First-principles data

Q: What does TASK give for a neutral Co-on-Sn antisite in Zr3CoAl3Sn2 (P31m) (27-atom cell)?
A: The density of states within about 0.4 eV of the Fermi energy is 0.422 states/eV per atom, the spin polarization ratio near the Fermi energy is 13.78 %, the cell spin magnetic moment is 4.906 Bohr magnetons and the largest atomic spin magnetic moment is 1.282 Bohr magnetons.

Task: estimate the HSE06 hybrid DFT result for SrCa2Ag9 (C2/m).
Answer: density of states within about 0.4 eV of the Fermi energy 0.346 states/eV per atom

Q: What does BLYP give for Ir substituting for Ru in Mg7Y3Ru (P63/mmc) (1 in 4)?
A: The density of states within about 0.4 eV of the Fermi energy is 0.675 states/eV per atom.

Q: What does DFT (PBEsol) give for Cu substituting for Au in BaAu2Sn (P63/mmc) (6.25% Cu)?
A: The density of states within about 0.4 eV of the Fermi energy is 0.486 states/eV per atom.

Task: estimate the HSE06 hybrid DFT result for the neutral Al vacancy (site 1 of 3) in tetragonal AgAl5Ti4 (P4/mmm, tetragonal) (40-atom host supercell).
Answer: density of states within about 0.4 eV of the Fermi energy 0.482 states/eV per atom

Q: What does DFT (PBEsol) give for a neutral Zn-on-Zr antisite (13-fold site) in Zr4AgZn (P4/mmm) (24-atom cell)?
A: The density of states within about 0.4 eV of the Fermi energy is 0.754 states/eV per atom.

Q: What does DFT-LDA give for the neutral Hf vacancy (site 2 of 2) in monoclinic C3Hf4N3Nb2 (P2/m, monoclinic) (24-atom host supercell)?
A: The density of states within about 0.4 eV of the Fermi energy is 0.243 states/eV per atom.

Task: estimate the r2SCAN+SOC result for orthorhombic AuGa2Pt (Pmc21, orthorhombic).
Answer: density of states within about 0.4 eV of the Fermi energy 0.259 states/eV per atom

Q: What does AM05 give for a neutral Cu-on-Ni antisite defect (site 2 of 2) in monoclinic Al3CuNi2 (P21/m, monoclinic) (24-atom host supercell)?
A: The density of states within about 0.4 eV of the Fermi energy is 0.271 states/eV per atom.

Q: What does DFT-LDA give for Bi substituting for Sb (4-fold site) in tetragonal MnRh4Sb3Sr2 (P-4m2, tetragonal) (Bi doping level: 16.7%) (remark: not the ground state)?
A: The density of states within about 0.4 eV of the Fermi energy is 0.705 states/eV per atom, the spin polarization ratio near the Fermi energy is -4.50 %, the cell spin magnetic moment is 7.968 Bohr magnetons and the largest atomic spin magnetic moment is 3.793 Bohr magnetons.

Task: estimate the r2SCAN meta-GGA result for the neutral Y vacancy in trigonal AuCuMg3PdY3 (P3, trigonal) (27-atom host supercell) (remark: doubtful: the average over energy may be far from the value at the Fermi level itself, and can even change the other way).
Answer: density of states within about 0.4 eV of the Fermi energy 0.709 states/eV per atom

Q: What does DFT (PBEsol) give for Sb substituting for Mo in tetragonal MoNTa (P4/nmm, tetragonal) (Sb doping level: 6.25%)?
A: The density of states within about 0.4 eV of the Fermi energy is 0.286 states/eV per atom.

Task: estimate the DFT-LDA result for a neutral Ge vacancy in Ti4GeSi (P4/mcc) (24-atom cell).
Answer: density of states within about 0.4 eV of the Fermi energy 0.851 states/eV per atom

Q: What does DFT (PBEsol) give for hexagonal AuCu2Sn3 (P63/mmc, hexagonal)?
A: The density of states within about 0.4 eV of the Fermi energy is 0.322 states/eV per atom.

Q: What does HSE06 hybrid DFT give for P substituting for O in tetragonal CuO (P42/mmc, tetragonal) (P doping level: 12.5%)?
A: The density of states within about 0.4 eV of the Fermi energy is 0.322 states/eV per atom.

Q: What does SCAN+rVV10 give for neutral interstitial O in rhombohedral Al9CaSr4 (R-3m, rhombohedral) (28-atom host supercell)?
A: The density of states within about 0.4 eV of the Fermi energy is 0.382 states/eV per atom.